DFT results

underdense amorphous InGaZnO$_{4}$ of density 4.75 g/cm³, In atom (with a share of the trapped electrons; neighbours O at 2.15, 2.27 and 2.28 Å; nearest metal In at 3.06 Å; 2.64 Å from the defect) at interstitial H (charge -1; as a hydroxyl; nearest metals Ga at 2.3 Å, Zn at 2.4 Å, In at 2.6 Å, Zn at 2.9 Å and In at 3.0 Å); HSE06 on r2SCAN geometries (remark: such values missed their lab check, which had only other elements; a learned potential made the glass; metals trap two of the electrons, and in HSE06 such forms are almost never as stable as charge +1); ¹¹⁵In NQCC (C_Q) -308 MHz; asymmetry η$_{Q}$ of the quadrupole coupling tensor 0.35